Computed values

- zinc-blende GaAs (F-43m): B3LYP elastic stiffness coefficient c33 106 GPa, elastic stiffness coefficient c44 56.8 GPa, elastic stiffness coefficient c66 56.8 GPa; vs experiment: C44 = 59.4 GPa (zinc blende, 300 K)